HSE06 run on BN in F-43m, Mg on B's site next to a vacancy of N, charge -1, spin 1/2, about Cs symmetry, nucleus: B with 4 N at 1.56 Å, 2.46 Å from the atom with the most spin finished: ¹¹B quadrupolar coupling constant C_Q = -0.09 MHz, site spin magnetisation (Voronoi-cell integration) = 0.012 electrons, PAW-sphere s spin population of the atom = 0.003 electrons, site-projected net spin of p character (PAW sphere) = 0.007 electrons